Computed values

tetragonal CsCo2P2 (I4/mmm), uniaxial strain ∥ [001]: -1.6% by HSE06 => lowest optical phonon at the zone centre (negative if imaginary) 76.60 cm⁻¹